DFT results

Q: What does LDA give for Y2Sc5InN8 (C222)?
A: The volume is 11.9 Å³ per atom.

Task: estimate the PET-MAD-S 1.6 (machine-learned potential) result for CaPd2Si2 (I4/mmm) (under 6 GPa pressure).
Answer: volume 16.5 Å³ per atom

Q: What does PBE+D3(BJ) give for In8Te2Se3S3 (P3m1)?
A: The volume is 29.4 Å³ per atom.

Task: estimate the PET-MAD-S 1.6 (machine-learned potential) result for In5P2Sb3 (Imm2) (-1% uniaxial strain along [010]).
Answer: volume 30.8 Å³ per atom